We ran r2SCAN meta-GGA on W4MoCr5 (#123) and found that its EFG Vzz (Mo) is -0.18 ×10²¹ V/m², its EFG asymmetry parameter η at the Mo site is 0.00, its absolute value of eQV_zz/h at the molybdenum nucleus is 0.096 MHz and its highest pure quadrupole resonance frequency of molybdenum is 0.029 MHz.
We ran r2SCAN meta-GGA on CaAg9Bi2 (R-3m) and found that its EFG Vzz (Ca) is 0.59 ×10²¹ V/m², its EFG asymmetry parameter η at the Ca site is 0.00, its absolute value of eQV_zz/h at the calcium nucleus is 0.585 MHz, its highest pure quadrupole resonance frequency of calcium is 0.125 MHz, its EFG Vzz (Bi) is -16.2 ×10²¹ V/m² and its EFG asymmetry parameter η at the Bi site is 0.00.
We ran r2SCAN meta-GGA on SrYCuSe3 (#63) and found that its EFG Vzz (Cu) is 1.03 ×10²¹ V/m², its EFG asymmetry parameter η at the Cu site is 0.78, its absolute value of eQV_zz/h at the copper nucleus is 5.50 MHz and its highest pure quadrupole resonance frequency of copper is 3.02 MHz.
We ran r2SCAN meta-GGA on Na3Y2InO6 (C2/m) and found that its EFG Vzz (Y) is 6.63 ×10²¹ V/m², its EFG asymmetry parameter η at the Y site is 0.02, its EFG Vzz (In) is 3.89 ×10²¹ V/m², its EFG asymmetry parameter η at the In site is 0.07, its absolute value of eQV_zz/h at the indium nucleus is 72.7 MHz and its highest pure quadrupole resonance frequency of indium is 12.1 MHz.